HISS gives substitutional C on an O site near the amorphous SiO2/amorphous InGaZnO4 interface (1.7 Å from interface 1 on the amorphous InGaZnO4 side) (remark: one site in one model; one charge is only metastable; the glass itself may hold the carrier; the same calculation in HSE06 missed its lab check) a defect level (-1/-2) above E_V of a-InGaZnO4 of 3.94 eV.

HSE06 hybrid DFT predicts that an O vacancy with added S near the interface of amorphous Al2O3 on amorphous InGaZnO4 (5.1 Å into the amorphous Al2O3 from interface 1) (remark: one site in one model; one charge is only metastable; the glass itself may hold the carrier; the passivant doesn't stay bonded at the defect; the defect moves or rebonds away from this site; includes a wider rearrangement of the stack; this method missed its lab check) has a defect level (+5/+4) above E_V of a-InGaZnO4 of 0.08 eV.

r2SCAN meta-GGA gives substitutional In on an Hf site near the amorphous HfO2/amorphous InGaZnO4 interface (site in the amorphous HfO2 film, 2.1 Å off interface 1, CN = 7 (O)) (remark: one site in one model; a metastable level in HSE06; involves a charge at which the stack's own anions bond to each other; the same calculation in HSE06 missed its lab check) a defect level (+1/0) above E_V of a-InGaZnO4 of 0.86 eV.